First-principles data

Task: estimate the DFT (r2SCAN) result for Pd4 W1 in I4/m.
Answer: incompressibility 231 GPa